At the r2SCAN level, the point defect Pd_{Mg}^0 in Mg3Y3PdGa2 [P31m] (simulation box of 27 atoms) shows an average displacement of first-nearest-neighbor atoms away from the defect site of -0.047 Å and a maximum change in position of a host atom of 0.106 Å.

At the LDA level, a neutral In vacancy (site 3 of 3) in Sc3In5 [Cmmm] (32-atom cell, In-rich) (remark: doubtful: it includes the strain energy of another functional's geometry) shows a formation energy E_f of 1.9 eV.